Computed values

amorphous SiC:H with a hydrogen content of 42 at.% (simulation cell Si40C44H60), one NH3 molecule, most stable site in a single supercell, center 1.76 Å from the nearest unperturbed host atom, shortest guest–host distance d(H–H) = 1.82 Å by r2SCAN+rVV10 (remark: not checked against measurements; the glass is a bond-switching model) => gas insertion energy E_ins (w.r.t. the free gas, negative for binding) -0.41 eV, ZPE term in the dissolution energy 0.16 eV
cubic Si (Fd-3m, No. 227), cleavage fracture on a (111) plane decorated with N_Si substitutional defects, 1.95 N atoms/nm² (1 per 4 primitive in-plane cells), charge-neutral supercell, cleavage plane between atomic layers 2.36 Å apart, N in the crystal prior to cleavage by r²SCAN => Bader charge on N -2.18 e, closest N-Si contact 1.828 Å, μ(N) 0.06 μ_B, expansion perpendicular to the sheet -0.23 Å
amorphous In-Ga-Zn-O (In:Ga:Zn = 3:2:1), hydroxyl's O at interstitial H (charge +1) by r2SCAN ΔSCF (remark: a learned potential made the glass; some sites include a lasting rearrangement of the glass) => 1-sigma scatter of the oxygen 1s core-electron binding energy shift (ΔCEBE) across 8 sites 0.30 eV
clean Cu(111), reaction [CH2O3S]H* + RuO4 → [CH2O3S]ORuO2(OH)* at a full inhibitor layer of methanesulfonic acid (bound by MeSO3H → CH3SO3* + ½ H2; 5.4 per nm²), 1.48 nm² slab cell, gas phase at 10 Pa by transition-state theory on optB88-vdW//r2SCAN+rVV10 (remark: not checked against measurements; an unconfirmed saddle; the adsorbed precursor is ionized, so this holds only at about one per cell; the reference layer relaxed to a lower form; with estimated vibrations) => log₁₀ of the net reaction rate per surface site (s⁻¹) at 150 °C, side reactions ignored -9.8, log₁₀ of the net reaction rate per surface site (s⁻¹) at 250 °C, side reactions ignored -7.9, log₁₀ of the net reaction rate per surface site (s⁻¹) at 350 °C, side reactions ignored -6.6
CO2_ads → CO_ads + O_ads step on the Ru/Si-terminated surface of CsCl-type RuSi(110) by optB88-vdW//rev-vdW-DF2 (remark: the same calculation in rev-vdW-DF2 missed its lab check) => activation barrier relative to the adsorbed reactant 0.31 eV, apparent activation barrier, referenced to the gas-phase reactant 0.09 eV
isolated neutral H–Cd atom pair, lowest-energy electronic solution found, head-on encounter, energy as ECM by scalar-relativistic Hartree-Fock (remark: not checked against measurements) => distance of closest approach at 1 eV 1.335 Å, distance of closest approach at 3 eV 1.194 Å, distance of closest approach at 10 eV 0.972 Å, distance of closest approach at 30 eV 0.741 Å, distance of closest approach at 100 eV 0.517 Å, distance of closest approach at 300 eV 0.3505 Å
Al0.67Sc0.33N (wurtzite, compensated vacancies, cation sites 2.08% vacant, N sites 2.08% vacant), zero stress, one Al31Sc16N47 SQS supercell, coherent switching path through the planar layered-hexagonal structure by GGA-PBEsol (remark: the same calculation in r2SCAN+rVV10 missed its lab check; real films switch at far lower fields) => intrinsic coercive field from the maximum slope of the switching path, forward 6.7 MV/cm, intrinsic Ec from the steepest slope of the path (backward) 7.2 MV/cm
gaseous VH, name: vanadium monohydride by binary-encounter-Bethe (BEB) theory on Hartree-Fock orbitals with an ωB97M-V threshold (remark: not checked against measurements; Hartree-Fock's electronic state may differ from DFT's) => total electron-impact ionization cross section at 8 eV 0.265 Å², total electron-impact ionization cross section at 10 eV 0.766 Å², total electron-impact ionization cross section at 12 eV 1.44 Å², total electron-impact ionization cross section at 15 eV 2.42 Å², total electron-impact ionization cross section at 20 eV 3.58 Å², total electron-impact ionization cross section at 30 eV 4.67 Å²
Al0.25Ga0.75N(000-1) surface with hydrogen adatoms, reaction Mg(C5H5)2(g) + H* → MgC5H5* + C5H6(g) (exchange with a surface group; the molecule's C atom bonds to the surface group's H atom, and the rest of the molecule stays on the surface) at a surface N atom, three out of four top-layer atoms carry H, 1.04 nm² simulation cell by RPBE//r2SCAN+rVV10 (remark: not checked against measurements; one random arrangement of the alloy) => E_ads before reaction (negative = bound) 0.54 eV, ΔE_rxn from the separated reactants to the separated products 0.28 eV, E(adsorbed products) − E(separated reactants), before desorption 1.61 eV
an isolated pair of neutral Cu and Ru atoms, lowest electronic state found, head-on collision, by centre-of-mass energy by scalar-relativistic Hartree-Fock (remark: not checked against measurements) => distance of closest approach at 1 eV 2.119 Å, distance of closest approach at 3 eV 1.898 Å, distance of closest approach at 10 eV 1.607 Å, distance of closest approach at 30 eV 1.332 Å, distance of closest approach at 100 eV 1.049 Å, distance of closest approach at 300 eV 0.817 Å
hexagonal Os (P63/mmc, No. 194), free-standing (0001) slab, 0.86 nm thick,, 4 ML, T = 300 K, I ∥ [1-100] by PBEsol + non-self-consistent spin-orbit coupling on rescaled r2SCAN geometries (remark: not checked against measurements) => ballistic electrical conductance per unit transverse length 15.9 G₀/nm, ballistic Landauer conductance per cross-sectional area G/A 1.43 ×10¹⁵ S/m², Sharvin conductance per unit area relative to the bulk value 1.31, conductivity normalised by its bulk value at the same constant τ 1.06
transition state for gas-phase abstraction from SiHCl3 by atomic chlorine to give SiCl3 and HCl, doublet pathway by ωB97X-D3(BJ) => magnitude of the imaginary vibrational frequency 230 1/cm, Hirshfeld charge of the first reactant fragment -0.02 e, total spin population on the atoms of the first reactant 0.04